Calculated properties

formula, case, method, remark, result
free pair of neutral copper and mercury atoms, "lowest electronic state found, head-on collision, by centre-of-mass energy", scalar-relativistic r2SCAN, not checked against measurements, closest-approach distance at 1 eV 1.995 angstrom; closest-approach distance at 3 eV 1.852 angstrom; closest-approach distance at 10 eV 1.637 angstrom; closest-approach distance at 30 eV 1.408 angstrom; closest-approach distance at 100 eV 1.140 angstrom; closest-approach distance at 300 eV 0.897 angstrom
an isolated pair of neutral As and Ag atoms, "lowest electronic state found, head-on collision, by centre-of-mass energy", scalar-relativistic ωB97M-V, not checked against measurements, closest-approach distance at 1000 eV 0.639 angstrom; closest-approach distance at 3000 eV 0.460 angstrom
free pair of neutral carbon and lanthanum atoms, "lowest electronic state found, head-on collision, by centre-of-mass energy", scalar-relativistic CCSD(T), "not checked against measurements; less sure, as one determinant describes the pair poorly", closest-approach distance at 30 eV 1.124 angstrom; closest-approach distance at 3000 eV 0.2801 angstrom
an isolated pair of neutral Sc and Hf atoms, "lowest electronic state found, head-on collision, by centre-of-mass energy", scalar-relativistic Hartree-Fock, not checked against measurements, closest-approach distance at 300 eV 0.841 angstrom; closest-approach distance at 1000 eV 0.611 angstrom; closest-approach distance at 3000 eV 0.4361 angstrom
free pair of neutral neon and chlorine atoms, "lowest electronic state found, head-on collision, by centre-of-mass energy", scalar-relativistic CCSD(T), "not checked against measurements; less sure, as one determinant describes the pair poorly", closest-approach distance at 1000 eV 0.3672 angstrom
free pair of neutral iron and ruthenium atoms, "lowest electronic state found, head-on collision, by centre-of-mass energy", scalar-relativistic ωB97M-V, not checked against measurements, closest-approach distance at 1000 eV 0.599 angstrom; closest-approach distance at 3000 eV 0.4212 angstrom
free pair of neutral lithium and selenium atoms, "lowest electronic state found, head-on collision, by centre-of-mass energy", scalar-relativistic ωB97M-V, not checked against measurements, closest-approach distance at 1000 eV 0.2794 angstrom; closest-approach distance at 3000 eV 0.1656 angstrom
free pair of neutral chromium and tin atoms, "lowest electronic state found, head-on collision, by centre-of-mass energy", scalar-relativistic LDA, not checked against measurements, closest-approach distance at 1000 eV 0.609 angstrom; closest-approach distance at 3000 eV 0.4293 angstrom
free pair of neutral sulfur and iron atoms, "lowest electronic state found, head-on collision, by centre-of-mass energy", scalar-relativistic r2SCAN, not checked against measurements, closest-approach distance at 1000 eV 0.4676 angstrom; closest-approach distance at 3000 eV 0.3116 angstrom
free pair of neutral rhodium and palladium atoms, "lowest electronic state found, head-on collision, by centre-of-mass energy", scalar-relativistic Hartree-Fock, not checked against measurements, closest-approach distance at 3 eV 2.004 angstrom; closest-approach distance at 10 eV 1.701 angstrom; closest-approach distance at 30 eV 1.435 angstrom; closest-approach distance at 100 eV 1.156 angstrom; closest-approach distance at 300 eV 0.920 angstrom; closest-approach distance at 1000 eV 0.696 angstrom
free pair of neutral aluminum and scandium atoms, "lowest electronic state found, head-on collision, by centre-of-mass energy", scalar-relativistic Hartree-Fock, not checked against measurements, closest-approach distance at 1000 eV 0.4274 angstrom; closest-approach distance at 3000 eV 0.2691 angstrom
free pair of neutral molybdenum and platinum atoms, "lowest electronic state found, head-on collision, by centre-of-mass energy", scalar-relativistic Hartree-Fock, not checked against measurements, closest-approach distance at 300 eV 0.962 angstrom; closest-approach distance at 1000 eV 0.729 angstrom; closest-approach distance at 3000 eV 0.533 angstrom
an isolated pair of neutral Rb and Tl atoms, "lowest electronic state found, head-on collision, by centre-of-mass energy", scalar-relativistic PBE0, not checked against measurements, closest-approach distance at 300 eV 0.975 angstrom; closest-approach distance at 1000 eV 0.724 angstrom; closest-approach distance at 3000 eV 0.525 angstrom
an isolated pair of neutral Sb and Ta atoms, "lowest electronic state found, head-on collision, by centre-of-mass energy", scalar-relativistic ωB97M-V, not checked against measurements, closest-approach distance at 300 eV 0.989 angstrom; closest-approach distance at 1000 eV 0.741 angstrom; closest-approach distance at 3000 eV 0.546 angstrom
an isolated pair of neutral Ca and Ga atoms, "lowest electronic state found, head-on collision, by centre-of-mass energy", scalar-relativistic MP2, not checked against measurements, closest-approach distance at 1000 eV 0.521 angstrom; closest-approach distance at 3000 eV 0.3529 angstrom
free pair of neutral nitrogen and argon atoms, "lowest electronic state found, head-on collision, by centre-of-mass energy", scalar-relativistic LDA, not checked against measurements, closest-approach distance at 1 eV 2.006 angstrom; closest-approach distance at 3 eV 1.480 angstrom; closest-approach distance at 10 eV 1.170 angstrom; closest-approach distance at 30 eV 0.959 angstrom; closest-approach distance at 100 eV 0.743 angstrom; closest-approach distance at 300 eV 0.533 angstrom
free pair of neutral oxygen and silicon atoms, "lowest electronic state found, head-on collision, by centre-of-mass energy", scalar-relativistic Hartree-Fock, not checked against measurements, closest-approach distance at 1 eV 1.180 angstrom; closest-approach distance at 3 eV 1.147 angstrom; closest-approach distance at 10 eV 1.064 angstrom; closest-approach distance at 30 eV 0.937 angstrom; closest-approach distance at 100 eV 0.734 angstrom; closest-approach distance at 300 eV 0.500 angstrom
free pair of neutral neon and aluminum atoms, "lowest electronic state found, head-on collision, by centre-of-mass energy", scalar-relativistic ωB97M-V, not checked against measurements, closest-approach distance at 1000 eV 0.3343 angstrom; closest-approach distance at 3000 eV 0.2021 angstrom
free pair of neutral tin and barium atoms, "lowest electronic state found, head-on collision, by centre-of-mass energy", scalar-relativistic MP2, not checked against measurements, closest-approach distance at 1 eV 2.387 angstrom; closest-approach distance at 3 eV 2.194 angstrom; closest-approach distance at 10 eV 1.920 angstrom; closest-approach distance at 30 eV 1.631 angstrom; closest-approach distance at 100 eV 1.295 angstrom; closest-approach distance at 300 eV 1.014 angstrom
free pair of neutral iridium and bismuth atoms, "lowest electronic state found, head-on collision, by centre-of-mass energy", scalar-relativistic Hartree-Fock, not checked against measurements, closest-approach distance at 300 eV 1.062 angstrom; closest-approach distance at 1000 eV 0.803 angstrom; closest-approach distance at 3000 eV 0.602 angstrom
free pair of neutral fluorine and rubidium atoms, "lowest electronic state found, head-on collision, by centre-of-mass energy", scalar-relativistic MP2, not checked against measurements, closest-approach distance at 1000 eV 0.4397 angstrom; closest-approach distance at 3000 eV 0.287 angstrom
free pair of neutral chromium and niobium atoms, "lowest electronic state found, head-on collision, by centre-of-mass energy", scalar-relativistic MP2, not checked against measurements, closest-approach distance at 100 eV 0.986 angstrom; closest-approach distance at 300 eV 0.794 angstrom; closest-approach distance at 1000 eV 0.585 angstrom; closest-approach distance at 3000 eV 0.4048 angstrom
free pair of neutral gallium and germanium atoms, "lowest electronic state found, head-on collision, by centre-of-mass energy", scalar-relativistic r2SCAN, not checked against measurements, closest-approach distance at 1 eV 1.788 angstrom; closest-approach distance at 3 eV 1.681 angstrom; closest-approach distance at 10 eV 1.485 angstrom; closest-approach distance at 30 eV 1.258 angstrom; closest-approach distance at 100 eV 1.004 angstrom; closest-approach distance at 300 eV 0.797 angstrom
free pair of neutral sulfur and rhenium atoms, "lowest electronic state found, head-on collision, by centre-of-mass energy", scalar-relativistic CCSD(T), not checked against measurements, closest-approach distance at 300 eV 0.819 angstrom; closest-approach distance at 1000 eV 0.583 angstrom; closest-approach distance at 3000 eV 0.4121 angstrom
free pair of neutral helium and barium atoms, "lowest electronic state found, head-on collision, by centre-of-mass energy", scalar-relativistic Hartree-Fock, not checked against measurements, closest-approach distance at 1 eV 2.146 angstrom; closest-approach distance at 3 eV 1.761 angstrom; closest-approach distance at 10 eV 1.382 angstrom; closest-approach distance at 30 eV 1.035 angstrom; closest-approach distance at 100 eV 0.724 angstrom; closest-approach distance at 300 eV 0.4906 angstrom
an isolated pair of neutral Ba and Os atoms, "lowest electronic state found, head-on collision, by centre-of-mass energy", scalar-relativistic Hartree-Fock, not checked against measurements, closest-approach distance at 300 eV 1.026 angstrom; closest-approach distance at 1000 eV 0.769 angstrom; closest-approach distance at 3000 eV 0.566 angstrom
an isolated pair of neutral Zr and Ru atoms, "lowest electronic state found, head-on collision, by centre-of-mass energy", scalar-relativistic PBE0, not checked against measurements, closest-approach distance at 1000 eV 0.670 angstrom; closest-approach distance at 3000 eV 0.4751 angstrom
free pair of neutral zirconium and lead atoms, "lowest electronic state found, head-on collision, by centre-of-mass energy", scalar-relativistic CCSD(T), not checked against measurements, closest-approach distance at 300 eV 0.993 angstrom; closest-approach distance at 1000 eV 0.741 angstrom; closest-approach distance at 3000 eV 0.538 angstrom
an isolated pair of neutral Sr and Cd atoms, "lowest electronic state found, head-on collision, by centre-of-mass energy", scalar-relativistic Hartree-Fock, not checked against measurements, closest-approach distance at 1 eV 2.953 angstrom; closest-approach distance at 3 eV 2.403 angstrom; closest-approach distance at 10 eV 1.909 angstrom; closest-approach distance at 30 eV 1.529 angstrom; closest-approach distance at 100 eV 1.187 angstrom; closest-approach distance at 300 eV 0.928 angstrom
free pair of neutral copper and tantalum atoms, "lowest electronic state found, head-on collision, by centre-of-mass energy", scalar-relativistic ωB97M-V, "not checked against measurements; lacks spin-orbit coupling, which matters here", closest-approach distance at 1 eV 1.897 angstrom; closest-approach distance at 3 eV 1.769 angstrom; closest-approach distance at 10 eV 1.553 angstrom; closest-approach distance at 30 eV 1.322 angstrom; closest-approach distance at 100 eV 1.074 angstrom
free pair of neutral calcium and hafnium atoms, "lowest electronic state found, head-on collision, by centre-of-mass energy", scalar-relativistic CCSD(T), not checked against measurements, closest-approach distance at 300 eV 0.838 angstrom; closest-approach distance at 1000 eV 0.605 angstrom
free pair of neutral palladium and gold atoms, "lowest electronic state found, head-on collision, by centre-of-mass energy", scalar-relativistic r2SCAN, not checked against measurements, closest-approach distance at 1 eV 1.961 angstrom; closest-approach distance at 3 eV 1.876 angstrom; closest-approach distance at 10 eV 1.708 angstrom; closest-approach distance at 30 eV 1.497 angstrom; closest-approach distance at 100 eV 1.231 angstrom; closest-approach distance at 300 eV 0.985 angstrom